Computed values

- gas-phase ion-pair formation e⁻ + SiCl3(OSiMe3) → SiCl2(OSiMe3)⁺ + Cl⁻ + e⁻: B2GP-PLYP-D3(BJ)//ωB97X-D3(BJ) (remark: not checked against measurements) Eth (thermochemical, 0 K) 8.17 eV
- capture of a free electron by vapor-phase Mo(CO)5(PH3) with dissociation to Mo(CO)4(PH3)⁻ + CO: B2GP-PLYP-D3(BJ)//ωB97X-D3(BJ) (remark: not checked against measurements) Eth (thermochemical, 0 K) 0.22 eV